DFT results

orthorhombic Hf3AlN (021)/tetragonal magnesium silicon arsenide (101) interface
functional: r2SCAN+rVV10 with HSE06 band edges
remark: this method failed a lab check: a barrier's change between two metals on one substrate
barrier height ΦBn: 0.50 eV
barrier height ΦBp: 1.26 eV

Al in place of Si at the interface of WSi2(110) on Si(001), 1.12×10¹⁴ per cm²
functional: DFT (r2SCAN)
remark: an idealized interface; this method failed its lab check
energy on the substitutional site in the interior of Si relative to the main interface site: 1.41 eV
relative energy (Si site in the 7th atomic layer of Si vs. main interface site): 1.35 eV
energy for Si-site substitution in the third atomic layer of Si with respect to the main interfacial site: 0.89 eV
energy with respect to the main interfacial site when replacing Si in the first atomic layer of silicon: 0.36 eV
site energy when replacing silicon in the second atomic layer of WSi2, with the main interface site taken as zero: 0.00 eV
E(Si site, bulk WSi2) − E(main interface site): 0.38 eV